Calculated properties

| crystal | space group | system | theory | result |
|---|---|---|---|---|
| Sc2Y | I4/mmm | - | r2SCAN meta-GGA | formation energy from the elements 0.08 eV atom⁻¹ |
| cobalt nickel boride CoNiB2 | Amm2, #38 | under 8 GPa pressure | GGA-PBEsol | D(E) averaged from about 0.2 eV below to about 0.2 eV above EF 0.495 states/eV per atom; mean carrier speed at the Fermi energy 3.394 10⁵ m/s; directionally averaged bare plasma frequency 4.994 eV; direction-averaged ρλ 7.780 10⁻¹⁶ Ω m² |